monoclinic Y2SiO5(10-1) covered by chalcopyrite AgInTe2(001)
functional: r2SCAN+rVV10
interfacial work of separation: 0.633 J/m2
minimum distance across the interface d_min: 2.06 angstrom
interface dipole: 0.330 eV

kesterite-type Cu2ZnSnS4(001) covered by hexagonal GaN(11-20), fit 3
functional: r2SCAN+rVV10
interfacial work of separation: 1.55 J/m2
minimum distance across the interface d_min: 1.93 angstrom
interface dipole: 1.16 eV

chalcopyrite-type CuPN2(101) covered by TiO2(100) (P4_2/mnm)
functional: r2SCAN+rVV10
interfacial work of separation: 1.33 J/m2
minimum distance across the interface d_min: 1.82 angstrom
interface dipole: 1.36 eV

kesterite-type Cu2ZnSnS4(001) covered by cubic AlP(100), fit 2
functional: r2SCAN+rVV10
interfacial work of separation: 2.71 J/m2
minimum distance across the interface d_min: 2.25 angstrom
interface dipole: 1.21 eV

F-43m InP(110) on P3221 SiO2(01-11)
functional: r2SCAN+rVV10
interfacial work of separation: 0.535 J/m2
minimum distance across the interface d_min: 1.64 angstrom
interface dipole: -0.371 eV

cubic GaSb(110) covered by cubic BaF2(110)
functional: r2SCAN+rVV10
interfacial work of separation: 0.531 J/m2
minimum distance across the interface d_min: 1.99 angstrom
interface dipole: -2.72 eV

Fm-3m AgBr(100) on Fm-3m ScN(100)
functional: r2SCAN+rVV10
interfacial work of separation: 0.756 J/m2
minimum distance across the interface d_min: 2.24 angstrom
interface dipole: 1.14 eV

cubic GaAs(100) covered by tetragonal Cu2CdGeSe4(001)
functional: r2SCAN+rVV10
interfacial work of separation: 1.23 J/m2
minimum distance across the interface d_min: 2.33 angstrom
interface dipole: -0.597 eV

trigonal MgAl2C2(0001) covered by rhombohedral Sb2Te3(0001)
functional: r2SCAN+rVV10
interfacial work of separation: 0.482 J/m2
minimum distance across the interface d_min: 2.92 angstrom
interface dipole: 0.717 eV

monoclinic TaON(100) covered by rhombohedral BaTiF6(10-10)
functional: r2SCAN+rVV10
interfacial work of separation: 0.764 J/m2
minimum distance across the interface d_min: 2.18 angstrom
interface dipole: -1.08 eV

TiO2(112) (I4_1/amd) covered by cubic GaP(110), fit 2
functional: r2SCAN+rVV10
interfacial work of separation: 0.439 J/m2
minimum distance across the interface d_min: 1.86 angstrom
interface dipole: 0.0474 eV

corundum-type Mg4Nb2O9(0001) covered by fcc Cu(111), fit 2
functional: r2SCAN+rVV10
remark: this method failed a lab check: work of separation
interfacial work of separation: 0.741 J/m2

tetragonal Hf3Ge2(100) covered by orthorhombic Ni2Si(100)
functional: r2SCAN+rVV10
interfacial work of separation: 4.66 J/m2
minimum distance across the interface d_min: 2.46 angstrom
contact potential: 1.16 eV

hexagonal MoSe2(0001) covered by tetragonal MgH2(110)
functional: r2SCAN+rVV10
interfacial work of separation: 0.272 J/m2
minimum distance across the interface d_min: 2.81 angstrom
interface dipole: 0.0174 eV

P4mm BaTiO3(110) on F-43m BeS(110)
functional: r2SCAN+rVV10
interfacial work of separation: 1.22 J/m2
minimum distance across the interface d_min: 1.57 angstrom
interface dipole: -2.02 eV

cubic Mo3Si(100) covered by bct In(110)
functional: r2SCAN+rVV10
interfacial work of separation: 2.87 J/m2
minimum distance across the interface d_min: 2.72 angstrom
contact potential: 0.0858 eV

I4/mmm In(001) on C2/m Nb2Se(001)
functional: r2SCAN+rVV10
interfacial work of separation: 0.948 J/m2
minimum distance across the interface d_min: 2.87 angstrom
contact potential: 0.367 eV

chalcopyrite AgInTe2(001) covered by orthorhombic Si2CN4(100)
functional: r2SCAN+rVV10
interfacial work of separation: 0.448 J/m2
minimum distance across the interface d_min: 2.10 angstrom
interface dipole: -0.269 eV

rhombohedral NaLuS2(10-14) covered by tetragonal ZrS(001)
functional: r2SCAN+rVV10
remark: this method failed a lab check: work of separation
interfacial work of separation: 0.457 J/m2

orthorhombic Sr2Nb2O7(010) covered by face-centered cubic Pt(110)
functional: r2SCAN+rVV10
remark: this method failed a lab check: work of separation
interfacial work of separation: 1.31 J/m2

P-3m1 Ag2F(01-11) on Fm-3m Cu(110), fit 4
functional: r2SCAN+rVV10
interfacial work of separation: 1.92 J/m2
minimum distance across the interface d_min: 2.06 angstrom
contact potential: 0.261 eV

C2/c BiO2(100) on Pmc21 InGaN2(010) [wurtzite (10-10)]
functional: r2SCAN+rVV10
interfacial work of separation: 1.06 J/m2
minimum distance across the interface d_min: 2.18 angstrom
interface dipole: -0.939 eV

fcc Cu(100) covered by full-Heusler Co2FeGa(100)
functional: r2SCAN+rVV10
interfacial work of separation: 3.23 J/m2
minimum distance across the interface d_min: 2.32 angstrom
contact potential: -0.371 eV

3C-Ag(111) covered by hexagonal V2AlC(0001)
functional: r2SCAN+rVV10
interfacial work of separation: 3.56 J/m2
minimum distance across the interface d_min: 2.83 angstrom
contact potential: 0.419 eV